Crystal; Case; Functional; Remark; Core-level Br 3d5/2 binding energy (from the vacuum level of the adsorbate-free surface, calibrated to one measured line) [eV]
hydroxyl-covered monoclinic HfO2(-111) with OH densities of 2.3 nm⁻² (terminal) and 2.3 nm⁻² (bridging); "Br atom (in Br3Si; bonded to Si) of reacted SiBr4 (split into Br3Si (on Hf and O) and Br (on Hf)), coverage 0.76 per nm²"; PBEsol ΔSCF on r2SCAN+rVV10 geometries; "its lab check passed, but had no case like this; other products may be lower"; 73.92